DFT results

detailed balance with unit sticking on rev-vdW-DF2 run on adsorbed SiF3N(CH3)2 on Co/Si-terminated CoSi(100) (remark: this method missed its lab check on binding energies) finished: common logarithm of the desorption rate coefficient k_des in s⁻¹ at 200 °C = 9.5, common logarithm of the desorption rate coefficient k_des in s⁻¹ at 300 °C = 11.0, common logarithm of the desorption rate coefficient k_des in s⁻¹ at 400 °C = 12.0
detailed balance with unit sticking on optB88-vdW//rev-vdW-DF2 run on chd adsorbed on Al-terminated γ-TiAl(110), chd: 1,3-cyclohexadiene (remark: the same calculation in rev-vdW-DF2 missed its lab check on binding energies) finished: common logarithm of the desorption rate coefficient k_des in s⁻¹ at 200 °C = 9.2, common logarithm of the desorption rate coefficient k_des in s⁻¹ at 300 °C = 10.3, common logarithm of the desorption rate coefficient k_des in s⁻¹ at 400 °C = 11.1
detailed balance with unit sticking on rev-vdW-DF2 run on surface-bound SiBrCl3 on silicon-terminated tetragonal WSi2(112) (remark: this method missed its lab check on binding energies) finished: common logarithm of the desorption rate coefficient k_des in s⁻¹ at 200 °C = 12.4, common logarithm of the desorption rate coefficient k_des in s⁻¹ at 300 °C = 13.0, common logarithm of the desorption rate coefficient k_des in s⁻¹ at 400 °C = 13.4
detailed balance with unit sticking on optB88-vdW//rev-vdW-DF2 run on SiBr4 adsorbate on the silicon-terminated (111) face of TiSi2 in the C54 structure (remark: the same calculation in rev-vdW-DF2 missed its lab check on binding energies) finished: common logarithm of the desorption rate coefficient k_des in s⁻¹ at 200 °C = 10.9, common logarithm of the desorption rate coefficient k_des in s⁻¹ at 300 °C = 11.8, common logarithm of the desorption rate coefficient k_des in s⁻¹ at 400 °C = 12.4
detailed balance with unit sticking on rev-vdW-DF2 run on RuO2 on Ru(10-11) (remark: this method missed its lab check on binding energies) finished: common logarithm of the desorption rate coefficient k_des in s⁻¹ at 200 °C = -47.7, common logarithm of the desorption rate coefficient k_des in s⁻¹ at 300 °C = -36.2, common logarithm of the desorption rate coefficient k_des in s⁻¹ at 400 °C = -28.2
detailed balance with unit sticking on RPBE//rev-vdW-DF2 run on adsorbed MoOBr3 on silicon-terminated MoSi2(10-11) (hexagonal polymorph) (remark: the same calculation in rev-vdW-DF2 missed its lab check on binding energies; the surface itself rearranges; some starts fell apart, so it may be short-lived) finished: common logarithm of the desorption rate coefficient k_des in s⁻¹ at 200 °C = 4.5, common logarithm of the desorption rate coefficient k_des in s⁻¹ at 300 °C = 7.0, common logarithm of the desorption rate coefficient k_des in s⁻¹ at 400 °C = 8.8
detailed balance with unit sticking on optB88-vdW//rev-vdW-DF2 run on SiClI3 adsorbed on Si-terminated ZrSi2(021) (axes c < a < b) (remark: the same calculation in rev-vdW-DF2 missed its lab check on binding energies; some starts fell apart, so it may be short-lived) finished: common logarithm of the desorption rate coefficient k_des in s⁻¹ at 200 °C = 7.1, common logarithm of the desorption rate coefficient k_des in s⁻¹ at 300 °C = 8.7, common logarithm of the desorption rate coefficient k_des in s⁻¹ at 400 °C = 9.7
detailed balance with unit sticking on optB88-vdW//rev-vdW-DF2 run on SiH3I adsorption on Ni-terminated δ-Ni2Si(100), axes ordered b < a < c (remark: the same calculation in rev-vdW-DF2 missed its lab check on binding energies) finished: common logarithm of the desorption rate coefficient k_des in s⁻¹ at 200 °C = -5.5, common logarithm of the desorption rate coefficient k_des in s⁻¹ at 300 °C = -1.7, common logarithm of the desorption rate coefficient k_des in s⁻¹ at 400 °C = 1.0
detailed balance with unit sticking on r2SCAN+rVV10//rev-vdW-DF2 run on CH2CHCHO on Rh(111) (remark: the same calculation in rev-vdW-DF2 missed its lab check on binding energies; the slab's lower magnetic state isn't used) finished: common logarithm of the desorption rate coefficient k_des in s⁻¹ at 200 °C = -7.9, common logarithm of the desorption rate coefficient k_des in s⁻¹ at 300 °C = -3.3, common logarithm of the desorption rate coefficient k_des in s⁻¹ at 400 °C = -0.1
detailed balance with unit sticking on optB88-vdW//rev-vdW-DF2 run on C2H4 on Mo(111) (remark: the same calculation in rev-vdW-DF2 missed its lab check on binding energies) finished: common logarithm of the desorption rate coefficient k_des in s⁻¹ at 200 °C = 0.9, common logarithm of the desorption rate coefficient k_des in s⁻¹ at 300 °C = 3.6, common logarithm of the desorption rate coefficient k_des in s⁻¹ at 400 °C = 5.5
detailed balance with unit sticking on r2SCAN+rVV10//rev-vdW-DF2 run on CO2 adsorbed on Al-terminated Al3Ta(110) (remark: the same calculation in rev-vdW-DF2 missed its lab check on binding energies) finished: common logarithm of the desorption rate coefficient k_des in s⁻¹ at 200 °C = 5.7, common logarithm of the desorption rate coefficient k_des in s⁻¹ at 300 °C = 7.6, common logarithm of the desorption rate coefficient k_des in s⁻¹ at 400 °C = 8.9
detailed balance with unit sticking on rev-vdW-DF2 run on SiCl3OCH3/NbSi2(10-12) (Si-terminated) (remark: this method missed its lab check on binding energies) finished: common logarithm of the desorption rate coefficient k_des in s⁻¹ at 200 °C = 12.2, common logarithm of the desorption rate coefficient k_des in s⁻¹ at 300 °C = 12.9, common logarithm of the desorption rate coefficient k_des in s⁻¹ at 400 °C = 13.4